Simulation summary

Task: estimate the SevenNet-0 (machine-learned potential) result for the point defect Ba_Sr (site 2 of 2) in intermetallic Sr2ZnAl3 [Cm] (1-in-8 replacement).
Answer: substitution energy E_sub 0.1 eV

Q: What does r2SCAN give for the point defect Pd_Al (site 1 of 2) in D022 Al3V (1-in-27 replacement)?
A: The substitution energy E_sub is 0.4 eV.

Task: estimate the PBEsol result for the point defect Nb_Sc in intermetallic Sc2CoAl8 [P4/mmm] (1-in-8 replacement).
Answer: substitution energy E_sub 0.7 eV

Task: estimate the vdW-DF2 result for the point defect Mg_Sc in ScHfSb (scandium hafnium antimonide) [P4/nmm] (1-in-8 replacement).
Answer: substitution energy E_sub 0.6 eV

Task: estimate the HSE06 result for the point defect Cl_P (4-fold site) in Sr2Pd4P3 (strontium palladium phosphide) [I-4m2] (1-in-15 replacement).
Answer: substitution energy E_sub 0.1 eV

Q: What does PBEsol give for the point defect Ti_Mo in ZrNbMoN3 (zirconium niobium molybdenum nitride) [P-3m1] (1-in-8 replacement)?
A: The substitution energy E_sub is -3.5 eV.

Q: What does BEEF-vdW give for the point defect Nb_Ta in intermetallic Ta3Mn [Pm-3n] (1-in-24 replacement) (remark: doubtful: it includes the strain energy of another functional's geometry)?
A: The substitution energy E_sub is 0.0 eV.

Q: What does r2SCAN+rVV10+SOC give for Sb substituting for V in C15 TaV2 [Fd-3m] (1 in 16)?
A: The substitution energy E_sub is -0.7 eV.

Task: estimate the BEEF-vdW result for the point defect Y_La in LaRhP (lanthanum rhodium phosphide) [I41md] (1-in-10 replacement) (remark: doubtful: it includes the strain energy of another functional's geometry).
Answer: substitution energy E_sub 0.2 eV

Task: estimate the HSE06 result for the point defect S_Se (site 4 of 4) in PbSnSe2 (lead tin selenide) [P2/m] (1-in-16 replacement) (remark: doubtful: it includes the strain energy of another functional's geometry).
Answer: substitution energy E_sub 0.1 eV

Q: What does PBEsol give for Ga substituting for Pb in Sr4HgPb2 [R-3m] (1 in 8) (remark: doubtful)?
A: The substitution energy E_sub is 1.1 eV.

Task: estimate the r2SCAN+D3(BJ)-ATM result for the point defect O_N (site 1 of 5) in Al3Ga3N5P [Cm] (1-in-15 replacement) (remark: doubtful: the cell isn't fully relaxed).
Answer: substitution energy E_sub -0.7 eV

Task: estimate the PBEsol result for the point defect Zn_Au in intermetallic AuInSn [P63mc] (1-in-8 replacement).
Answer: substitution energy E_sub 0.6 eV

Q: What does PET-OMat-S (machine-learned potential) give for Rh substituting for Co in TaIrCo4 [F-43m] (1 in 16)?
A: The substitution energy E_sub is 0.3 eV.

Task: estimate the PBEsol result for the point defect Rh_Nb in ferroelectric NbLiO3 [R3c] (1-in-8 replacement).
Answer: substitution energy E_sub 8.4 eV

Task: estimate the MACE-MPA-0 (machine-learned potential) result for the point defect Cu_Ni (11-fold site) in Ni6HfGe4 (nickel hafnium germanide) [P-6m2] (1-in-18 replacement).
Answer: substitution energy E_sub 0.7 eV

Task: estimate the BLYP result for the point defect Sr_Mg in B8 MgTe (1-in-24 replacement) (remark: doubtful: it includes the strain energy of another functional's geometry).
Answer: substitution energy E_sub -1.6 eV

Task: estimate the HSE06 result for the point defect Hg_Cu in AgCu2Cl4 (silver copper chloride) [P-42m] (1-in-8 replacement) (remark: doubtful: it includes the strain energy of another functional's geometry).
Answer: substitution energy E_sub -0.5 eV

Q: What does r2SCAN+D3(BJ) give for In substituting for Mo (site 3 of 3) in TiMo3S5Se3 [Cm] (1 in 6)?
A: The substitution energy E_sub is 3.2 eV.

Task: estimate the HSE06 result for the point defect As_Sb (site 2 of 3) in Ba2Rh3PdSb4 (barium rhodium palladium antimonide) [C222] (1-in-12 replacement).
Answer: substitution energy E_sub 0.1 eV

Task: estimate the MACE-MPA-0 (machine-learned potential) result for the point defect Li_Zn in intermetallic Mg5ZnGa2 [P63/mmc] (1-in-6 replacement).
Answer: substitution energy E_sub 0.1 eV

Q: What does r2SCAN+SOC give for the point defect Ge_Bi (6-fold site) in laitakarite (Bi4Se3) [R-3m] (1-in-16 replacement) (remark: doubtful: it includes the strain energy of another functional's geometry)?
A: The substitution energy E_sub is 0.3 eV.

Q: What does r2SCAN give for the point defect Rh_Ti in α2-AlTi3 (1-in-18 replacement) (remark: doubtful: it includes the strain energy of another functional's geometry)?
A: The substitution energy E_sub is -0.6 eV.

Task: estimate the r2SCAN result for the point defect Ni_W in D019 Ir3W [P63/mmc] (1-in-6 replacement).
Answer: substitution energy E_sub 1.5 eV

Q: What does PBEsol give for the point defect Pb_In (site 1 of 2) in ScIn4GaN6 (scandium indium gallium nitride) [P3] (1-in-12 replacement)?
A: The substitution energy E_sub is 2.0 eV.

Task: estimate the PBEsol result for Lu substituting for Y in Y2CoIn8 [Cmmm] (1 in 6).
Answer: substitution energy E_sub 0.5 eV

Task: estimate the PBEsol result for the point defect Bi_Ta in TaVN (tantalum vanadium nitride) [P3m1] (1-in-9 replacement).
Answer: substitution energy E_sub 4.3 eV

Task: estimate the r2SCAN+rVV10 result for Co substituting for Pt in Mg5Rh2Pt [Pbam] (1 in 4).
Answer: substitution energy E_sub 2.8 eV

Q: What does r2SCAN give for the point defect Sr_La in Ba2LaRuO6 (barium lanthanum ruthenium oxide) [P-1] (1-in-4 replacement) (remark: not the ground state; doubtful)?
A: The substitution energy E_sub is 3.1 eV.

Task: estimate the r2SCAN+rVV10 result for the point defect Pb_P in FePSe [P21/c] (1-in-12 replacement) (remark: doubtful: it includes the strain energy of another functional's geometry).
Answer: substitution energy E_sub 2.6 eV

Task: estimate the GAM result for Cd substituting for In (9-fold site) in AgIn5 [I4/mcm] (1 in 20) (remark: doubtful: it includes the strain energy of another functional's geometry).
Answer: substitution energy E_sub 0.0 eV

Task: estimate the MACE-MPA-0+D3(BJ) (machine-learned potential) result for the point defect Bi_Ti in Ca4TiN4 (calcium titanium nitride) [P-1] (1-in-4 replacement).
Answer: substitution energy E_sub 5.7 eV